DFT results

| Formula | Space group | Case | Method | Result |
|---|---|---|---|---|
| Pt45 Sc13 Y6 | No. 160 | - | r²SCAN | heat of formation -1.1 eV/atom |
| ordered Rb0.5KNa0.5Mg3SnO6 | No. 12 | (001) facet | band alignment in G0W0 (on r2SCAN's bands) | G0W0 ionization potential of the most stable surface 2.91 eV; G0W0 electron affinity -3.23 eV |
| brannerite-type ZnV2O6 | C2/m | - | r²SCAN | heat of formation -2.3 eV/atom |
| RbTaTeO6 | P-31c | - | HSE | calculated minimum direct energy gap 4.08 eV |